{"compound": "rhombohedral Ba2AuP", "space_group": "R3m, no. 160", "method": "r²SCAN", "formation energy [eV/atom]": -1.03}